r2SCAN predicts that a Zn atom (bonded to 4 O at 1.91 to 2.03 Å) in amorphous InGaZnO4 (a-InGaZnO4) (quenched, defect-free, sample ID 4) (remark: such values missed their lab check; a learned potential made the glass) has a quadrupole coupling C_Q of ⁶⁷Zn of 16.7 MHz and a field-gradient asymmetry η of 0.34. HSE06 on r2SCAN geometries predicts that a Zn atom (bonded to 4 O; 3.54 Å from the defect) at an O vacancy holding one H (charge +1; as H on metal; the missing O was bonded to 3 In; nearest metals In at 2.1 Å, In at 2.1 Å, In at 2.6 Å, In at 3.3 Å and Zn at 3.5 Å) in amorphous mixed oxide of indium, gallium and zinc in the atomic proportions 2:1:2 (remark: such values missed their lab check; a learned potential made the glass) has a quadrupole coupling C_Q of ⁶⁷Zn of 16.4 MHz. LAK on r2SCAN geometries gives a Zn atom (bonded to 4 O; 3.59 Å from the defect) at interstitial H (charge -1; as a hydroxyl; nearest metals Zn at 2.4 Å, Zn at 2.5 Å, In at 2.6 Å, Zn at 2.7 Å and In at 2.9 Å) in amorphous In-Zn-O with In:Zn = 1:5 (remark: such values missed their lab check; a learned potential made the glass; it may ionize in a larger cell; metals trap two of the electrons, and in HSE06 such forms are almost never as stable as charge +1) a quadrupole coupling C_Q of ⁶⁷Zn of 19.4 MHz. HSE06 on r2SCAN geometries predicts that a Zn atom (bonded to 4 O; 2.81 Å from the defect) at an O vacancy holding two H (charge +2; as one H on metal and a hydroxyl; the missing O was bonded to 2 In and 2 Zn; nearest metals Zn at 1.8 Å, Zn at 2.3 Å, In at 2.5 Å, In at 2.6 Å and Zn at 2.8 Å) in amorphous In-Zn-O with In:Zn = 1:3 (remark: such values missed their lab check; a learned potential made the glass) has a quadrupole coupling C_Q of ⁶⁷Zn of 19.9 MHz. LAK on r2SCAN geometries gives a Zn atom (bonded to 4 O; 3.34 Å from the defect) at an O vacancy holding two H (charge 0; as two H on metals; the missing O was bonded to 2 In and 2 Zn; nearest metals Zn at 2.0 Å, In at 2.1 Å, In at 2.2 Å, Zn at 2.5 Å and Zn at 3.4 Å) in amorphous mixed oxide of indium, gallium and zinc in the atomic proportions 2:1:1 (remark: such values missed their lab check; a learned potential made the glass) a quadrupole coupling C_Q of ⁶⁷Zn of -20.7 MHz.